DFT results

K6Na3GaSb4 in P63/mmc, interstitial H, in the growth that favours it most
functional: r2SCAN+rVV10 with HSE06 band edges
formation energy with Fermi level in mid gap: 1.30 eV

rhombohedral silver bismuth diselenide, interstitial H, growth conditions most conducive to defect formation
functional: r2SCAN with HSE06 band edges
formation energy with Fermi level in mid gap: 1.46 eV

Tl3BSe3 in P21/m, Be-on-B substitution, growth conditions most conducive to defect formation
functional: r2SCAN+rVV10 with HSE06 band edges
formation energy with Fermi level in mid gap: 0.25 eV

TlHCO2 (thallous formate) in Pnna, Pb-on-Tl substitution, in equilibrium with the host's decomposition products
functional: r2SCAN with HSE06 band edges
formation energy with Fermi level in mid gap: 0.68 eV

AuAsO4 in C2/c, F-on-O substitution, 8f site at (0.02, 0.23, 0.07), in equilibrium with the host's decomposition products
functional: r2SCAN with HSE06 band edges
formation energy with Fermi level in mid gap: 1.49 eV

Ca2MgAs2 in Cmc21, native Ca interstitial, growth conditions most conducive to defect formation
functional: r2SCAN+rVV10 with HSE06 band edges
remark: further charges may be stable
formation energy with Fermi level in mid gap: 0.70 eV

Ag2HgGeS4 in I-42m, Sb-on-Ge substitution, growth conditions most conducive to defect formation
functional: r2SCAN with HSE06 band edges
formation energy with Fermi level in mid gap: 0.40 eV

KLaS2 (potassium lanthanum sulfide) in R-3m, F-on-S substitution, growth conditions most conducive to defect formation
functional: r2SCAN+rVV10 with HSE06 band edges
formation energy with Fermi level in mid gap: -0.41 eV

MgCdO2 in R3m, Li-on-Mg substitution, growth conditions most conducive to defect formation
functional: r2SCAN with HSE06 band edges
remark: further charges may be stable
formation energy with Fermi level in mid gap: 1.00 eV

CsSbH2Cl8 in P-1, W on Sb's site, in equilibrium with the phases into which the crystal would decompose
functional: r2SCAN+rVV10 with HSE06 band edges
remark: further charges may be stable
formation energy with Fermi level in mid gap: 0.01 eV

Sr3Ga2O6 in I4/mmm, antisite Sr on the Ga sublattice, growth conditions most conducive to defect formation
functional: r2SCAN with HSE06 band edges
formation energy with Fermi level in mid gap: 2.17 eV

CuInW2O8 in C2/c, antisite Cu on the In sublattice, growth conditions most conducive to defect formation
functional: r2SCAN with HSE06 band edges
remark: further charges may be stable
formation energy with Fermi level in mid gap: -0.31 eV